Computed values

Compound & Symmetry & Case & Functional & Distance from Zn to its nearest atom (in the bulk, charge +2) [Å] & Löwdin charge of Zn (in the bulk, charge +2) [e] \\
\hline
AlAs & F-43m & Zn interstitial at the As-core 30° Shockley partial dislocation, Burgers vector 1/6⟨112⟩, line along ⟨110⟩, glide plane (111), core structure: glide set, with its core atoms paired along the line, one defect per 16.1 Å of line & r2SCAN & 2.49 & 1.39 \\